Calculated properties

According to GGA-PBEsol, a (110) film of LiCl (about 7 Å thick) has a unit-cell edge length a of 3.580 Å, a unit-cell parameter b of 5.064 Å, a mean nearest-neighbor separation of 2.365 Å and a vertical distance between the top and bottom atoms of 5.495 Å.
According to GGA-PBEsol, an yttrium-for-zirconium substitution (Y_Zr) in HfZr₂TiO₈ in #111 (1 out of 4) has a unit-cell edge length a of 5.108 Å, a unit-cell parameter c of 5.055 Å, an average distance from the dopant site to its 8 nearest neighbors of 2.323 Å and a relative change in volume per atom of 2.882 %.
According to GGA-PBEsol, Sb₄S₃Te₃ in #1 has a unit-cell edge length a of 4.079 Å, a unit-cell parameter b of 6.973 Å and a unit-cell parameter c of 10.13 Å.
At the GGA-PBEsol level, O substituting for N (site 2 of 3) in Ti7CN6 in R-3m (16.7% O) shows a unit-cell edge length a of 2.985 Å, a unit-cell parameter c of 51.35 Å, an average distance from the dopant site to its 6 nearest neighbors of 2.187 Å and a relative change in volume per atom of 0.599 %.
At the GGA-PBE level, a tantalum-for-tungsten substitution (Ta_W) (site 2 of 3) in W₅Mo in #65 (20% Ta substitution) shows a unit-cell edge length a of 3.197 Å, a unit-cell parameter b of 4.539 Å, a unit-cell parameter c of 13.55 Å, an average distance from the dopant site to its 8 nearest neighbors of 2.797 Å and a relative change in volume per atom of 1.777 %.
According to GGA-PBEsol, Sn substituting for Ge in Zr5Ge3 in P63/mcm (16.7% Sn) has a unit-cell edge length a of 8.080 Å, a unit-cell parameter c of 5.585 Å, an average distance from the dopant site to its 11 nearest neighbors of 2.996 Å and a relative change in volume per atom of 2.478 %.
At the PBE+D3(BJ) level, P substituting for Se (site 3 of 3) in W3MoSe6Te2 in Pmm2 (1 in 12) shows a unit-cell edge length a of 3.329 Å, a unit-cell parameter b of 12.99 Å, a unit-cell parameter c of 5.758 Å, an average distance from the dopant site to its 3 nearest neighbors of 2.405 Å and a relative change in volume per atom of -1.215 %.
According to GGA-PBE, Li2CdZnP2 in R3m has a unit-cell edge length a of 4.201 Å and a unit-cell parameter c of 20.63 Å.
According to PBE+D3(BJ), an arsenic-for-sulfur substitution (As_S) in SbSI in #62 (1 out of 8) has a unit-cell edge length a of 8.487 Å, a unit-cell parameter b of 4.036 Å, a unit-cell parameter c of 10.18 Å, an average distance from the dopant site to its 3 nearest neighbors of 2.741 Å and a relative change in volume per atom of 0.809 %.
According to r²SCAN, Zn4Si3GeN8 in P1 has a unit-cell edge length a of 5.066 Å, a unit-cell parameter b of 5.289 Å and a unit-cell parameter c of 6.302 Å.
At the GGA-PBEsol level, SnGe₃Te₄ in #8 shows a unit-cell edge length a of 12.05 Å, a unit-cell parameter b of 8.465 Å and a unit-cell parameter c of 4.279 Å.
According to GGA-PBE, a germanium-for-aluminum substitution (Ge_Al) in Sc₂Al in #194 (1 out of 12) has a unit-cell edge length a of 4.893 Å, a unit-cell parameter c of 6.142 Å, an average distance from the dopant site to its 11 nearest neighbors of 3.076 Å and a relative change in volume per atom of -0.599 %.
At the PBE+D3(BJ) level, WMoSe2Te2 in P-6m2 (under +1.2% of biaxial strain in the (0001) plane) shows a unit-cell edge length a of 3.416 Å and a unit-cell parameter c of 13.22 Å.
At the r²SCAN level, Hg2Zn3S4Se in Cm shows a unit-cell edge length a of 6.892 Å, a unit-cell parameter b of 3.979 Å and a unit-cell parameter c of 16.68 Å.
At the GGA-PBE level, a hafnium-for-titanium substitution (Hf_Ti) in Ti₂CN in #166 (1 out of 14) shows a unit-cell edge length a of 3.051 Å, a unit-cell parameter c of 14.98 Å, an average distance from the dopant site to its 6 nearest neighbors of 2.205 Å and a relative change in volume per atom of 1.861 %.
According to GGA-PBE, Cs₂Sn₄Cl₅Br₅ in #8 has a unit-cell edge length a of 12.07 Å, a unit-cell parameter b of 15.78 Å, a unit-cell parameter c of 8.514 Å, a mass per unit volume of 3.804 g/cc, a mean nearest-neighbor separation of 2.830 Å and an angle β between the conventional lattice vectors a and c of 134.8 deg.
At the GGA-PBE level, periclase (MgO) shows a unit-cell edge length a of 4.254 Å, a mass per unit volume of 3.478 g/cc, a mean nearest-neighbor separation of 2.127 Å and a Mg–neighbour distance averaged over the 6 closest atoms of 2.127 Å. In the lab, it shows a = 4.211 Å (periclase, powder, from nitrate calcined at 700 C, 90 nm crystallites) and a density of 3.6 g/cm³ (periclase, cubic).
At the LDA level, an aluminum-for-germanium substitution (Al_Ge) in Y₂Ti₂GeSi in #99 (1 out of 4) shows a unit-cell edge length a of 3.968 Å, a unit-cell parameter c of 7.510 Å, an average distance from the dopant site to its 9 nearest neighbors of 2.873 Å and a relative change in volume per atom of 0.838 %.
According to GGA-PBEsol, TaNbAsP in Imm2 has a unit-cell edge length a of 3.345 Å, a unit-cell parameter b of 3.406 Å, a unit-cell parameter c of 11.44 Å, a mass per unit volume of 9.675 g/cc, a mean nearest-neighbor separation of 2.538 Å and a minimum interatomic distance of 2.510 Å.
According to r2SCAN+D3(BJ), a sulfur-for-iodine substitution (S_I) in AgO₄I in #121 (1 out of 4) has a unit-cell edge length a of 5.051 Å, an average distance from the dopant site to its 4 nearest neighbors of 1.486 Å and a relative change in volume per atom of -5.126 %.
According to GGA-PBE, In2AlPAs2 in P3m1 has a unit-cell edge length a of 4.212 Å and a unit-cell parameter c of 10.32 Å.
At the GGA-PBE level, Ga₃PAs₂ in #44 shows a unit-cell edge length a of 4.008 Å, a unit-cell parameter b of 12.01 Å, a unit-cell parameter c of 5.658 Å, a mass per unit volume of 4.754 g/cc, a mean nearest-neighbor separation of 2.421 Å and a minimum interatomic distance of 2.389 Å.
At the GGA-PBEsol level, HfWCN in #156 shows a unit-cell edge length a of 2.970 Å, a unit-cell parameter c of 5.758 Å, a mass per unit volume of 14.66 g/cc, a mean nearest-neighbor separation of 2.203 Å and a minimum interatomic distance of 2.160 Å.
At the r²SCAN level, NaTlO₂ in #166 shows a unit-cell edge length a of 3.369 Å and a unit-cell parameter c of 16.39 Å. When it is measured, a = 3.35, c = 16.5 Å (α-NaFeO2 type).
At the r²SCAN level, MgSiO3 in R3c shows a unit-cell edge length a of 4.829 Å and a unit-cell parameter c of 12.42 Å.
According to GGA-PBEsol, AuInGe₂N₄ in #82 has a unit-cell edge length a of 4.816 Å and a unit-cell parameter c of 8.875 Å.
According to GGA-PBE, P substituting for O (next to 1 Cd, 1 Mg and 4 Zn) in Mg2CdZnO4 in P4mm (1 in 16) has a unit-cell edge length a of 3.072 Å, a unit-cell parameter c of 10.06 Å, an average distance from the dopant site to its 6 nearest neighbors of 2.498 Å and a relative change in volume per atom of 7.497 %.
At the GGA-PBEsol level, HoScSb2 in R-3m shows a unit-cell edge length a of 4.221 Å, a unit-cell parameter c of 20.66 Å, a mass per unit volume of 7.087 g/cc, a mean nearest-neighbor separation of 2.955 Å and a minimum interatomic distance of 2.925 Å.
According to GGA-PBEsol, TiSnO4 in Pmn21 has a unit-cell edge length a of 3.074 Å, a unit-cell parameter b of 9.388 Å, a unit-cell parameter c of 4.683 Å, a mass per unit volume of 5.665 g/cc, a mean nearest-neighbor separation of 1.988 Å and a minimum interatomic distance of 1.961 Å.
According to GGA-PBEsol, TaZrCN in #156 has a unit-cell edge length a of 3.062 Å, a unit-cell parameter c of 5.767 Å, a mass per unit volume of 10.58 g/cc, a mean nearest-neighbor separation of 2.254 Å and a Ta–neighbour distance averaged over the 6 closest atoms of 2.235 Å.
According to GGA-PBE, Al₂PAs in #156 has a unit-cell edge length a of 3.968 Å and a unit-cell parameter c of 13.04 Å.
At the PBE+D3(BJ) level, WMoS₃Se in #8 shows a unit-cell edge length a of 25.20 Å, a unit-cell parameter b of 3.183 Å, a unit-cell parameter c of 5.509 Å, a mass per unit volume of 7.005 g/cc, a mean nearest-neighbor separation of 2.422 Å and an angle β between the conventional lattice vectors a and c of 102.5 deg.